Relaxed structures from a DFT study of the P vacancy at the P core of the 90° Shockley partial in InP (F-43m)

They can include metastable forms and reference structures, such as a clean host or a free molecule. Learned potentials proposed many of the starting structures, and made any amorphous part.

The defect in the dipole's cell (In288P287, charge +2, net moment 1 μB), relaxed in r2SCAN:
575
Lattice="20.4103 -20.5032 0.021 22.9027 20.5032 -0.0398 0 0 16.707" pbc="T T T"
P 21.234 -17.525 0.032
In 23.619 -16.655 0.029
P 16.278 -14.103 0.037
P 23.515 -14.099 0.011
In 18.693 -13.246 0.025
P 11.415 -10.702 0.038
P 18.673 -10.682 0.013
In 13.838 -9.833 0.012
In 8.953 -6.406 0.031
P 8.868 -3.833 0.036
In 3.963 -2.996 0.03
In 39.987 -2.972 0.039
In 33.042 -2.636 -0.001
P 39.585 -0.429 0.049
In 1.131 0.425 0.022
P 7.944 3.001 0.001
In 39.291 3.838 0.015
P 31.897 6.296 0.046
P 24.597 6.417 -0.019
P 17.424 6.458 -0.013
In 27.026 7.249 -0.008
In 34.311 7.209 0.013
P 19.83 9.848 -0.008
P 27.052 9.814 -0.004
In 29.477 10.65 0.017
In 15.031 10.693 0.012
In 22.232 10.702 -0.013
P 29.444 13.224 0
P 22.174 13.259 -0.007
In 17.349 14.115 0.02
In 24.581 14.101 -0.008
P 24.455 16.66 -0.013
P 37.613 -3.838 0.082
P 3.587 -0.445 0.068
In 37.103 0.394 0.085
In 8.24 0.452 0.107
In 14.66 0.64 0.145
P 36.877 2.955 0.054
In 31.9 3.702 0.078
P 14.972 13.237 0.054
In 11.956 0.645 1.637
P 30.423 -0.523 1.935
P 31.827 -7.313 2.046
In 12.665 -6.355 2.045
P 12.746 -3.762 1.952
P 27.276 -3.842 2.035
In 29.694 -3.013 2.017
P 22.976 -0.425 2.03
In 25.448 0.434 1.956
P 25.716 2.986 2.038
P 11.428 3.094 2.033
In 28.184 3.799 2.044
In 9.055 7.325 2.03
P 17.638 -17.503 2.133
In 20.041 -16.649 2.124
P 19.92 -14.093 2.109
P 27.086 -14.046 2.071
In 15.043 -13.268 2.128
In 22.32 -13.236 2.1
P 15.043 -10.687 2.11
P 22.29 -10.678 2.087
P 29.45 -10.646 2.06
In 10.211 -9.808 2.13
In 17.467 -9.829 2.104
In 24.687 -9.808 2.078
In 31.858 -9.844 2.06
P 17.522 -7.257 2.099
P 24.732 -7.253 2.066
P 10.226 -7.212 2.117
In 19.951 -6.406 2.083
In 27.134 -6.396 2.053
In 34.153 -6.328 2.111
P 5.225 -3.833 2.127
P 20.107 -3.841 2.079
In 15.26 -2.978 2.051
In 22.541 -2.965 2.055
P 15.843 -0.457 2.107
In 18.255 0.449 2.061
In 40.85 0.447 2.08
P 4.397 2.975 2.093
P 18.493 2.997 2.063
In 35.598 3.745 2.142
In 6.741 3.919 2.061
In 20.903 3.87 2.057
In 13.795 3.997 2.076
P 35.525 6.333 2.104
P 20.997 6.423 2.066
P 28.247 6.37 2.071
P 13.841 6.513 2.072
In 30.692 7.185 2.134
In 16.248 7.313 2.076
In 23.406 7.285 2.068
P 23.431 9.843 2.076
P 30.707 9.778 2.104
P 16.236 9.852 2.087
In 18.631 10.702 2.078
In 25.846 10.688 2.082
P 18.57 13.249 2.085
P 25.808 13.252 2.082
In 20.96 14.107 2.081
In 28.225 14.102 2.09
P 20.826 16.66 2.078
In 23.214 17.513 2.073
P 22.866 20.064 2.069
P 34.005 -3.754 2.158
In 7.641 -2.945 2.157
In 36.381 -2.923 2.153
P 35.725 -0.424 2.163
In 4.793 0.433 2.155
P 33.138 2.813 2.2
P 7.261 -0.394 2.274
In 32.948 0.26 2.633
P 12.37 -0.468 3.905
In 29.028 0.384 3.902
P 28.244 -7.315 4.149
P 30.646 -4.056 4.122
P 23.713 -3.833 4.138
In 26.131 -2.97 4.112
In 11.614 -2.946 4.1
P 26.576 -0.435 4.066
P 39.647 -0.415 4.149
In 21.793 0.444 4.129
In 37.185 0.445 4.087
P 29.394 2.923 4.142
P 14.936 2.998 4.12
P 22.077 2.994 4.139
In 17.328 3.873 4.147
In 24.509 3.856 4.124
In 10.241 3.984 4.143
P 24.61 6.418 4.148
P 10.258 6.513 4.112
P 12.636 9.872 4.145
P 21.236 -17.521 4.215
In 23.625 -16.657 4.206
P 16.298 -14.089 4.21
P 23.51 -14.105 4.189
In 18.712 -13.238 4.199
In 25.894 -13.235 4.177
P 11.42 -10.696 4.216
P 18.687 -10.677 4.187
P 25.854 -10.689 4.167
In 13.834 -9.794 4.191
In 21.099 -9.822 4.177
In 28.245 -9.848 4.153
P 21.15 -7.261 4.166
P 13.863 -7.203 4.166
In 30.654 -6.57 4.154
In 16.311 -6.382 4.181
In 23.558 -6.391 4.153
In 9.021 -6.282 4.207
P 16.43 -3.806 4.179
P 37.657 -3.846 4.17
P 9.055 -3.663 4.212
In 3.935 -3.003 4.205
In 18.905 -2.974 4.158
P 3.568 -0.452 4.204
P 19.334 -0.432 4.185
In 1.146 0.432 4.187
In 14.735 0.444 4.207
P 36.898 2.995 4.218
P 7.875 3.103 4.158
In 39.317 3.855 4.183
P 31.904 6.278 4.233
P 17.408 6.421 4.157
In 34.315 7.216 4.193
In 12.65 7.343 4.153
In 19.81 7.279 4.154
In 27.039 7.263 4.152
P 19.821 9.83 4.16
P 27.075 9.835 4.164
In 15.028 10.719 4.152
In 22.222 10.69 4.164
In 29.502 10.696 4.18
P 22.167 13.245 4.166
P 14.972 13.268 4.15
P 29.504 13.285 4.171
In 17.363 14.106 4.161
In 24.571 14.09 4.168
P 24.436 16.647 4.163
In 19.614 17.542 4.153
In 31.904 3.673 4.291
In 32.944 -3.122 4.41
In 8.345 0.59 4.405
P 32.356 -0.664 5.155
In 10.854 0.623 5.624
P 30.25 -0.62 5.909
P 29.448 -10.659 6.244
P 24.711 -7.267 6.247
In 27.113 -6.43 6.24
P 27.206 -3.879 6.224
P 20.108 -3.841 6.236
In 29.606 -3.104 6.193
In 22.541 -2.969 6.221
P 36.218 -0.473 6.234
P 22.958 -0.428 6.213
In 40.862 0.443 6.232
In 25.4 0.453 6.16
P 18.479 2.99 6.236
P 25.695 3 6.217
P 11.439 3.056 6.173
In 28.15 3.829 6.2
In 13.808 3.92 6.19
In 20.898 3.859 6.227
P 20.994 6.415 6.24
P 28.236 6.393 6.244
P 13.836 6.456 6.217
In 9.057 7.309 6.212
In 16.23 7.307 6.232
In 23.407 7.272 6.237
P 23.427 9.83 6.25
P 16.222 9.852 6.237
In 18.625 10.686 6.243
P 18.569 13.233 6.238
P 20.821 16.659 6.243
P 22.889 20.071 6.246
P 17.623 -17.51 6.319
In 20.032 -16.657 6.306
P 19.913 -14.099 6.292
P 27.085 -14.059 6.278
In 15.079 -13.231 6.297
In 22.315 -13.244 6.28
P 15.057 -10.66 6.277
P 22.282 -10.686 6.269
In 10.212 -9.8 6.299
In 17.481 -9.818 6.273
In 24.678 -9.82 6.254
In 31.85 -9.846 6.265
P 17.53 -7.252 6.257
P 31.847 -7.316 6.263
P 10.226 -7.205 6.292
In 34.242 -6.504 6.319
In 19.957 -6.402 6.25
In 12.664 -6.34 6.274
P 5.201 -3.866 6.282
P 12.736 -3.743 6.275
In 7.605 -2.956 6.278
In 15.238 -2.955 6.292
In 36.531 -3.021 6.289
In 4.646 0.426 6.331
In 18.151 0.447 6.278
P 4.387 2.979 6.282
In 35.666 3.84 6.323
In 6.744 3.901 6.268
P 35.565 6.401 6.288
In 30.678 7.216 6.289
P 30.702 9.8 6.272
In 25.844 10.671 6.253
P 25.798 13.234 6.254
In 20.958 14.104 6.25
In 28.214 14.076 6.255
In 23.213 17.516 6.251
P 34.212 -3.971 6.412
P 7.031 -0.452 6.35
P 15.676 -0.406 6.392
P 33.248 2.917 6.434
In 33.92 0.454 6.846
P 10.691 -0.437 8.028
In 29.118 0.435 8.119
P 26.623 -0.427 8.21
In 10.282 3.941 8.248
P 25.873 -10.653 8.345
In 28.27 -9.803 8.33
P 21.133 -7.262 8.345
P 28.301 -7.255 8.328
P 13.889 -7.242 8.342
In 23.543 -6.396 8.333
In 30.703 -6.42 8.339
P 30.787 -3.861 8.315
P 16.476 -3.849 8.342
P 23.688 -3.834 8.317
In 11.285 -2.954 8.276
In 18.928 -2.992 8.331
In 26.099 -2.955 8.298
P 19.341 -0.45 8.331
In 21.771 0.447 8.294
In 37.389 0.399 8.292
P 7.949 2.985 8.328
P 22.066 2.994 8.319
P 29.394 2.972 8.281
P 14.957 3.144 8.321
In 17.375 3.922 8.321
In 24.498 3.861 8.308
P 24.597 6.417 8.331
P 10.256 6.469 8.291
P 17.419 6.463 8.324
In 27.028 7.248 8.339
In 12.655 7.283 8.306
In 19.825 7.297 8.328
P 12.648 9.811 8.311
P 19.823 9.846 8.336
P 27.051 9.813 8.348
In 22.227 10.695 8.338
P 22.168 13.252 8.342
In 17.391 14.044 8.343
In 24.576 14.092 8.344
P 24.447 16.651 8.341
P 21.229 -17.524 8.4
In 23.616 -16.655 8.387
P 16.285 -14.096 8.393
P 23.514 -14.099 8.371
In 18.701 -13.243 8.381
In 25.891 -13.198 8.352
P 11.416 -10.686 8.394
P 18.675 -10.679 8.367
In 13.839 -9.822 8.371
In 21.087 -9.824 8.355
In 8.949 -6.399 8.382
In 16.33 -6.414 8.352
P 37.698 -3.918 8.369
P 8.862 -3.826 8.377
In 3.954 -3.005 8.38
P 3.554 -0.459 8.445
P 39.782 -0.449 8.361
In 1.121 0.426 8.41
In 8.246 0.428 8.39
P 36.893 2.934 8.404
In 39.302 3.847 8.377
P 31.885 6.344 8.393
In 34.31 7.229 8.375
In 15.045 10.648 8.35
In 29.478 10.644 8.368
P 15.007 13.184 8.392
P 29.442 13.22 8.352
In 19.644 17.498 8.354
In 14.646 0.642 8.486
In 31.879 3.767 8.452
In 33.197 -3.09 8.568
P 33.954 -0.638 9.252
In 11.922 0.66 9.935
P 35.988 -0.63 10.188
P 12.733 -3.747 10.309
P 30.006 -0.499 10.281
In 25.375 0.448 10.3
P 27.086 -14.07 10.428
P 22.28 -10.687 10.442
P 29.442 -10.671 10.413
In 31.853 -9.889 10.412
In 24.676 -9.82 10.433
P 31.838 -7.363 10.405
P 24.711 -7.267 10.419
In 19.939 -6.416 10.435
In 27.11 -6.417 10.408
In 12.661 -6.346 10.403
P 20.087 -3.85 10.429
P 27.213 -3.863 10.383
In 15.252 -2.983 10.408
In 22.515 -2.972 10.4
In 29.613 -3.041 10.391
P 22.927 -0.43 10.379
In 18.226 0.448 10.427
P 4.406 2.968 10.449
P 18.482 2.997 10.414
P 25.702 2.99 10.39
P 11.431 3.107 10.357
In 28.168 3.811 10.4
In 6.756 3.894 10.384
In 20.898 3.864 10.412
In 13.801 3.998 10.412
P 20.99 6.421 10.422
P 28.239 6.377 10.427
P 13.842 6.511 10.418
In 9.054 7.302 10.37
In 16.253 7.297 10.426
In 23.404 7.278 10.423
P 16.241 9.831 10.442
P 23.423 9.838 10.432
In 18.635 10.684 10.435
In 25.841 10.681 10.437
P 18.577 13.229 10.447
P 25.8 13.246 10.439
In 20.965 14.093 10.441
In 28.219 14.093 10.442
P 20.836 16.647 10.449
In 23.222 17.506 10.437
P 17.627 -17.514 10.502
In 20.033 -16.656 10.489
P 19.91 -14.101 10.47
In 15.021 -13.289 10.479
In 22.311 -13.243 10.456
P 15.032 -10.704 10.464
In 10.209 -9.809 10.489
In 17.456 -9.842 10.457
P 17.512 -7.269 10.452
P 10.224 -7.213 10.468
In 34.223 -6.55 10.529
P 5.216 -3.84 10.48
In 36.513 -3.143 10.474
In 7.637 -2.967 10.499
P 15.791 -0.453 10.479
In 4.774 0.425 10.504
In 40.849 0.441 10.487
In 35.541 3.692 10.477
P 35.504 6.295 10.453
In 30.684 7.187 10.503
P 30.703 9.779 10.463
P 22.86 20.055 10.459
P 7.265 -0.409 10.584
P 33.024 2.878 10.598
P 34.166 -4.027 10.68
In 32.314 0.412 10.9
P 12.225 -0.44 12.263
In 28.798 0.418 12.326
P 26.413 -0.445 12.44
P 23.504 -14.112 12.544
In 25.89 -13.249 12.527
P 18.667 -10.701 12.541
P 25.845 -10.704 12.519
In 28.237 -9.868 12.504
In 13.825 -9.81 12.546
In 21.078 -9.841 12.531
P 21.128 -7.281 12.518
P 28.229 -7.336 12.496
P 13.858 -7.214 12.517
In 30.642 -6.603 12.494
In 16.306 -6.393 12.536
In 23.533 -6.408 12.505
P 30.617 -4.095 12.451
P 23.663 -3.852 12.488
P 16.426 -3.815 12.533
In 11.586 -2.962 12.459
In 18.901 -2.982 12.515
In 26.068 -2.989 12.463
P 19.323 -0.437 12.542
P 39.53 -0.44 12.491
In 21.786 0.438 12.5
In 37.018 0.396 12.492
P 29.344 2.925 12.513
P 14.916 3.001 12.475
P 22.07 2.989 12.497
P 7.91 3.119 12.514
In 24.505 3.847 12.489
In 39.265 3.814 12.537
In 17.323 3.866 12.505
In 10.278 3.997 12.465
P 17.401 6.415 12.518
P 24.606 6.41 12.506
P 10.257 6.514 12.466
In 12.655 7.327 12.506
In 19.805 7.277 12.514
In 27.036 7.255 12.518
P 12.639 9.85 12.503
P 19.814 9.831 12.53
P 27.07 9.828 12.522
In 15.049 10.643 12.541
In 22.218 10.688 12.524
In 29.497 10.687 12.54
P 22.161 13.246 12.536
P 29.496 13.277 12.526
In 17.382 14.064 12.543
In 24.567 14.089 12.528
P 24.432 16.648 12.535
In 19.622 17.529 12.525
P 21.24 -17.529 12.574
In 23.628 -16.661 12.557
P 16.264 -14.126 12.564
In 18.682 -13.264 12.555
P 11.414 -10.721 12.569
In 9.016 -6.308 12.559
P 37.688 -3.892 12.586
P 9.043 -3.688 12.558
In 3.935 -3.009 12.564
P 3.57 -0.456 12.574
In 1.129 0.422 12.578
In 14.657 0.455 12.567
P 36.827 2.944 12.562
P 31.879 6.273 12.616
In 34.299 7.183 12.554
P 15.015 13.172 12.587
In 32.912 -3.151 12.732
In 8.254 0.616 12.702
In 31.863 3.667 12.74
P 32.201 -0.672 13.281
P 30.16 -0.673 14.186
In 10.964 0.662 14.156
In 29.544 -3.156 14.516
P 11.42 3.112 14.548
P 19.897 -14.115 14.644
P 27.088 -14.061 14.628
In 22.299 -13.256 14.632
P 15.038 -10.7 14.628
P 22.269 -10.699 14.621
P 29.445 -10.664 14.597
In 31.849 -9.855 14.616
In 17.462 -9.842 14.627
In 24.664 -9.833 14.604
P 17.521 -7.272 14.61
P 24.69 -7.283 14.596
P 31.833 -7.33 14.606
P 10.226 -7.216 14.647
In 27.09 -6.451 14.584
In 19.947 -6.416 14.607
In 12.663 -6.35 14.625
P 5.211 -3.858 14.64
P 20.102 -3.853 14.593
P 27.149 -3.904 14.56
P 12.735 -3.746 14.622
In 7.628 -2.992 14.634
In 15.241 -2.959 14.645
In 22.535 -2.978 14.591
P 22.953 -0.437 14.59
In 18.137 0.443 14.631
In 25.392 0.445 14.592
In 40.724 0.416 14.618
P 4.405 2.982 14.629
P 18.472 2.986 14.594
P 25.685 2.992 14.589
In 28.139 3.818 14.591
In 6.759 3.905 14.641
In 13.826 3.926 14.561
In 20.894 3.854 14.586
P 35.526 6.309 14.637
P 20.992 6.411 14.597
P 28.233 6.384 14.614
P 13.832 6.459 14.583
In 9.059 7.307 14.572
In 16.235 7.292 14.607
In 23.405 7.27 14.594
P 16.231 9.832 14.637
P 23.428 9.829 14.607
P 30.699 9.796 14.635
In 18.624 10.696 14.619
In 25.844 10.672 14.61
P 18.562 13.247 14.646
P 25.801 13.236 14.611
In 20.95 14.116 14.621
In 28.218 14.079 14.611
P 20.803 16.674 14.633
In 23.197 17.525 14.621
P 22.804 20.073 14.611
P 17.601 -17.525 14.664
In 20.015 -16.673 14.654
In 15.036 -13.282 14.652
In 10.212 -9.814 14.653
In 34.212 -6.479 14.677
In 36.476 -3.028 14.655
P 7.122 -0.457 14.714
P 36.033 -0.507 14.65
P 15.646 -0.402 14.732
In 4.691 0.436 14.666
In 35.549 3.715 14.692
In 30.674 7.212 14.67
P 34.145 -3.951 14.77
P 33.178 2.667 14.821
In 33.57 -0.004 15.329
P 10.666 -0.456 16.464
In 29.296 0.37 16.517
P 30.773 -3.856 16.611
In 11.295 -2.985 16.635
P 26.729 -0.439 16.592
In 25.889 -13.193 16.703
P 25.872 -10.649 16.693
In 21.086 -9.825 16.709
In 28.269 -9.797 16.681
P 13.891 -7.252 16.691
P 21.137 -7.262 16.7
P 28.295 -7.252 16.67
In 16.331 -6.419 16.704
In 23.549 -6.395 16.69
In 30.693 -6.402 16.671
P 16.48 -3.853 16.693
P 23.708 -3.833 16.679
In 18.934 -2.995 16.689
In 26.126 -2.953 16.667
P 19.352 -0.453 16.674
In 21.78 0.443 16.664
P 29.41 2.932 16.65
P 22.066 2.992 16.676
P 14.958 3.144 16.689
In 17.378 3.919 16.685
In 24.496 3.862 16.675
In 10.275 3.96 16.658
P 10.257 6.485 16.657
In 12.657 7.298 16.674
In 19.827 7.3 16.686
P 12.646 9.827 16.672
